DFT results

C2H3P (Cmc21, orthorhombic)
functional: r2SCAN+D3(BJ)
remark: without LO-TO splitting
highest-frequency Γ mode without LO–TO splitting: 3057 1/cm

BaK2SiSe4 (I-42m, tetragonal)
functional: SG4
remark: without LO-TO splitting
highest-frequency Γ mode without LO–TO splitting: 400 1/cm

C16H30Si2 (P-1, triclinic)
functional: HSE06+D3(BJ)
remark: without LO-TO splitting
highest-frequency Γ mode without LO–TO splitting: 3156 1/cm

FePt2Co (Pmmm)
functional: DFT-PBEsol
remark: without LO-TO splitting
highest-frequency Γ mode without LO–TO splitting: 238 1/cm

SrGa2 (P6/mmm), +3% uniaxial strain along [1-100]
functional: DFT-PBEsol
remark: without LO-TO splitting
highest-frequency Γ mode without LO–TO splitting: 219 1/cm

Ca6SO2F6 (P-31m, trigonal)
functional: r2SCAN+D3(BJ)-ATM
remark: without LO-TO splitting
highest-frequency Γ mode without LO–TO splitting: 407 1/cm

ordered PbS0.5Se0.5, 2D sheet
functional: DFT-PBEsol
remark: without LO-TO splitting
highest-frequency Γ mode without LO–TO splitting: 244 1/cm

Ag5FCl4 (I4/mmm, tetragonal)
functional: WC
remark: without LO-TO splitting
highest-frequency Γ mode without LO–TO splitting: 272 1/cm

PbNi5Si (P4/mmm, tetragonal)
functional: SevenNet-l3i5 (machine-learned potential)
remark: without LO-TO splitting
highest-frequency Γ mode without LO–TO splitting: 384 1/cm

YLa6Se8 (Fm-3m, cubic)
functional: DFT-r2SCAN
remark: without LO-TO splitting
highest-frequency Γ mode without LO–TO splitting: 182 1/cm

Zr4Ti2MoBi (Amm2)
functional: MACE-MPA-0 (machine-learned potential)
remark: without LO-TO splitting
highest-frequency Γ mode without LO–TO splitting: 191 1/cm

SnCdLi2 (F-43m, cubic)
functional: DFT-PBEsol
remark: without LO-TO splitting
highest-frequency Γ mode without LO–TO splitting: 296 1/cm

MoNb6 (R-3, rhombohedral)
functional: PET-OMAD-S (machine-learned potential)
remark: without LO-TO splitting
highest-frequency Γ mode without LO–TO splitting: 196 1/cm

AlCo2Nb2 (Immm, orthorhombic)
functional: DFT-PBEsol
remark: without LO-TO splitting
highest-frequency Γ mode without LO–TO splitting: 434 1/cm

Ag3Ti2 (I4/mmm, tetragonal)
functional: DFT-HSE06
remark: without LO-TO splitting
highest-frequency Γ mode without LO–TO splitting: 217 1/cm

Mo7Cr (P4/mmm, tetragonal)
functional: PET-OMat-S (machine-learned potential)
remark: without LO-TO splitting
highest-frequency Γ mode without LO–TO splitting: 259 1/cm

MoB4 (Immm, orthorhombic)
functional: DFT-HSE06
remark: without LO-TO splitting
highest-frequency Γ mode without LO–TO splitting: 896 1/cm

Al3MoTi4 (P4/mmm, tetragonal)
functional: PET-OMat-S (machine-learned potential)
remark: without LO-TO splitting
highest-frequency Γ mode without LO–TO splitting: 312 1/cm

Mg3TaSe4 (Cmmm)
functional: MACE-MPA-0 (machine-learned potential)
remark: without LO-TO splitting
highest-frequency Γ mode without LO–TO splitting: 253 1/cm

PbBeZn2Te4 (P3m1)
functional: PET-OMat-S+D3(BJ) (machine-learned potential)
remark: without LO-TO splitting
highest-frequency Γ mode without LO–TO splitting: 447 1/cm

Nb2Mg2O7 (C2/m, monoclinic)
functional: DFT-PBEsol
remark: without LO-TO splitting
highest-frequency Γ mode without LO–TO splitting: 914 1/cm

Ga3B3As4Sb2 (P3m1, trigonal)
functional: MACE-MPA-0 (machine-learned potential)
remark: without LO-TO splitting
highest-frequency Γ mode without LO–TO splitting: 459 1/cm

Li2Ba2PBi (P-6m2)
functional: PET-OMat-S (machine-learned potential)
remark: without LO-TO splitting
highest-frequency Γ mode without LO–TO splitting: 364 1/cm

AuLiNaF6 (P-31c, trigonal)
functional: SevenNet-l3i5 (machine-learned potential)
remark: without LO-TO splitting
highest-frequency Γ mode without LO–TO splitting: 527 1/cm